Computed values

compound	case	functional	remark	BE(N 1s) relative to E_vac of the surface prior to adsorption (single-line experimental calibration) [eV]
bare m-HfO2(-111) surface	N atom (bonded to 2 C, and to Hf of the surface) of intact adsorbed pyridine, coverage 0.76 per nm²	PBEsol ΔSCF on r2SCAN+rVV10 geometries	its lab check passed, but had no case like this	405.35